Co2Al5 in P63/mmc; DFT-r2SCAN; states at the Fermi level per eV per atom of its element (Co 3d): 0.21; states at the Fermi level per eV per atom of its element (Al 3p): 0.066